DFT results

Si: the Si(001) surface with 2 Cl and 1 Si added, structure b8b3fd by PBEsol -> energy from the start -0.32 eV